Compound & Symmetry & Method & Calculated band gap [eV] \\
\hline
LaY2BiTa2O12 & P2/c & DD-RSH-CAM with spin-orbit coupling & 4.4 \\